Simulation summary

| Compound | Space group | System | Functional | Surface energy [J/m2] |
|---|---|---|---|---|
| wurtzite InN | P63mc | (10-10) surface plane, d_slab = 12.3 Å | SevenNet-l3i5+D3(BJ) (machine-learned potential) | 1.45 |
| antifluorite K2S | - | (111) surface plane, d_slab = 4.2 Å | MACE-MPA-0 (machine-learned potential) | 0.19 |
| HfTa2C3 | P-3m1 | (10-10) surface plane, d_slab = 8.3 Å | GGA-PBEsol | 4.05 |
| InC | P63/mmc | (0001) surface plane, d_slab = 5.0 Å | PET-MAD-S 1.6 (machine-learned potential) | 0.60 |